When a vacancy of B next to interstitial H in BN (F-43m) (charge +1, spin 3/2, about C3v symmetry, nucleus: B with 4 N at 1.53 to 1.57 Å, 1.53 Å from the atom with the most spin, mean of 6 alike) is calculated with hybrid DFT (HSE06) (remark: a state with opposed spins is lower; not HSE06's ground state), the C_Q(¹¹B) is 0.29 MHz, the EFG asymmetry parameter η is 0.21, the Voronoi spin population of the atom is -0.006 electrons, the integrated s spin density inside the atomic PAW sphere is -0.005 electrons and the p-orbital spin population in the atom's PAW sphere is -0.013 electrons.